formula & case & theory & remark & +2/0 trap level above the valence band edge of amorphous InGaZnO$_{4}$ [eV] \\
\hline
a-Al$_{2}$O$_{3}$/a-InGaZnO$_{4}$ interface with a nearby oxygen vacancy & interface 1, depth 6.4 Å into a-InGaZnO$_{4}$, CN(In) = 2, CN(Zn) = 2 & HISS & one site in one model; the glass itself may hold the carrier; the defect moves or rebonds away from this site; not converged with the cell's size; a lower structure may be missing; the same calculation in HSE06 missed its lab check & 3.55 \\